Simulation summary

crystal  space group  functional  E_form [eV atom⁻¹]
TlTh2Se6  Immm  r2SCAN+rVV10  -1.48